First-principles data

AmHgCsSe3 [Cmcm] | r2SCAN+rVV10 | net magnetic moment 1.0 μB/atom